CdZn3S3Se (P3m1), Mg substituting for Zn (next to 4 S), under +3% of biaxial strain in the (0001) plane (on the ordered crystal's own axes), 1 in 12; DFT (PBEsol); substitutional energy -1.4 eV